According to r2SCAN+rVV10, copper indium telluride in No. 19 has a modulus of rigidity of 18 GPa and a Young's modulus of elasticity of 45 GPa. Measurements on CuInTe2 (chalcopyrite, I-42d) find a Young's modulus of 64 GPa (ultrasound).

According to DFT (r2SCAN), V19S36 in No. 1 has a modulus of rigidity of 30 GPa and a Young's modulus of elasticity of 71 GPa.

According to r2SCAN+rVV10, MgCdTe2 in No. 33 has a modulus of rigidity of 13 GPa and a Young's modulus of elasticity of 35 GPa.

At the r2SCAN+rVV10 level, Ag2SiTe2Se in No. 36 shows a modulus of rigidity of 13 GPa and a Young's modulus of elasticity of 36 GPa.

At the DFT (r2SCAN) level, La2OS in No. 166 shows a modulus of rigidity of 54 GPa and a Young's modulus of elasticity of 138 GPa.

At the DFT (r2SCAN) level, thallium hexafluoroarsenate in No. 166 shows a modulus of rigidity of 7 GPa and a Young's modulus of elasticity of 19 GPa.

According to r2SCAN+rVV10, RbNaNi2Rh2AlSi3 in No. 99 has a modulus of rigidity of 24 GPa and a Young's modulus of elasticity of 61 GPa.

At the r2SCAN+rVV10 level, Sr24WSi7O8 in No. 6 shows a modulus of rigidity of 36 GPa and a Young's modulus of elasticity of 87 GPa.

According to r2SCAN+rVV10, wurtzite copper iodide has a modulus of rigidity of 16 GPa and a Young's modulus of elasticity of 42 GPa.

According to DFT (r2SCAN), Ba3Pt2TiO9 in P63/mmc has a modulus of rigidity of 57 GPa and a Young's modulus of elasticity of 151 GPa.

At the DFT (r2SCAN) level, K2ZnNiO4 in P2/c shows a modulus of rigidity of 60 GPa and a Young's modulus of elasticity of 154 GPa.

At the DFT (r2SCAN) level, Pa2GeO6 in No. 2 shows a modulus of rigidity of 35 GPa and a Young's modulus of elasticity of 86 GPa.

According to DFT (r2SCAN), La2Ni2In in No. 65 has a modulus of rigidity of 25 GPa and a Young's modulus of elasticity of 68 GPa.

According to DFT (r2SCAN), Sr4Zr2GeSiO12 in R-3 has a modulus of rigidity of 105 GPa and a Young's modulus of elasticity of 266 GPa.

According to r2SCAN+rVV10, Mg4Rh2AgAuSb4 in I-4 has a modulus of rigidity of 31 GPa and a Young's modulus of elasticity of 84 GPa.

According to DFT (r2SCAN), Hg4Ir4O13 in No. 216 has a modulus of rigidity of 78 GPa and a Young's modulus of elasticity of 203 GPa.

According to DFT (r2SCAN), Rb2BaTi2O6 in No. 139 has a modulus of rigidity of 34 GPa and a Young's modulus of elasticity of 89 GPa.

At the DFT-PBEsol level, NaSiTe2 in P-421c shows a modulus of rigidity of 4 GPa and a Young's modulus of elasticity of 12 GPa.

According to r2SCAN+rVV10, Pb6La2HfSn2Te13 in No. 2 has a modulus of rigidity of 19 GPa and a Young's modulus of elasticity of 47 GPa.

At the DFT (r2SCAN) level, MoPO4 in No. 63 shows a modulus of rigidity of 46 GPa and a Young's modulus of elasticity of 120 GPa.

At the DFT (r2SCAN) level, Cu31O16 in No. 166 shows a modulus of rigidity of 6 GPa and a Young's modulus of elasticity of 18 GPa.

At the DFT (r2SCAN) level, LiAgAu2Ti2O6 in Ama2 shows a modulus of rigidity of 47 GPa and a Young's modulus of elasticity of 127 GPa.

At the DFT (r2SCAN) level, PdSbAs in P213 shows a modulus of rigidity of 48 GPa and a Young's modulus of elasticity of 124 GPa.

At the DFT (r2SCAN) level, KBaScWO6 in No. 131 shows a modulus of rigidity of 100 GPa and a Young's modulus of elasticity of 249 GPa.